We ran r2SCAN on BaCa2Pd9 in R-3m and found that its bulk resistivity times mean free path along the axis where the product is largest is 37.4 ×10⁻¹⁶ Ω m².
When BaPd2InAl in P4/nmm, no. 129 is calculated with r2SCAN, the unscreened plasma frequency is 4.58 eV, the √⟨v_F²⟩ is 5.86 ×10⁵ m/s, the λ × ρ0 is 14.5 ×10⁻¹⁶ Ω m², the lowest plasma frequency ωp is 3.22 eV, the largest principal plasma frequency is 5.12 eV and the resistivity scaling figure of merit ρλ for the best axis is 11.2 ×10⁻¹⁶ Ω m².
When Pt2Zn11 in I-43m is calculated with r2SCAN, the formation energy from the elements is -0.31 eV/atom.
We ran HSE06 on C10H8Cl3NOS in P-1, no. 2 and found that its computed smallest direct gap is 4.39 eV and its computed electronic band gap Eg with SOC included is 4.39 eV.